Calculated properties

Compound, System, Theory, Remark, "Fermi level, counted upwards from the conduction band minimum, at which the ion takes two electrons and parts into a neutral O vacancy and a distant ion (charge +1) [eV]"
Cl on O's site in amorphous In-Ga-Zn oxide (In:Ga:Zn = 2:1:1), mean over sites, HSE06 (relaxed in HSE06), a learned potential made the glass; not checked against measurements; the sites that gave a value needn't be typical, 0.33
substitutional F at the O site in a-InGaZnO with In:Ga:Zn = 5:1:6, "4-fold O site, pre-defect In–O distances 1.99/2.19/2.20/2.24 Å", HSE06 (relaxed in HSE06), a learned potential made the glass; not checked against measurements; one site in one model, 0.07
chlorine substituting for oxygen in amorphous indium zinc oxide with In:Zn = 1:2, avg. over sites, DD-PBE0, "a learned potential made the glass; not checked against measurements; the sites that gave a value needn't be typical; some of the neutral vacancies are shallow in r2SCAN, and may ionise in a larger cell", 0.24
Cl on O's site in amorphous In-Zn oxide (In:Zn = 1:1), "at an O site originally bonded to Zn at 1.93 Å, In at 2.11 Å, In at 2.13 Å, In at 2.62 Å", hybrid DFT (HSE06), a learned potential made the glass; not checked against measurements; one site in one model; includes a lasting rearrangement of the glass, 0.97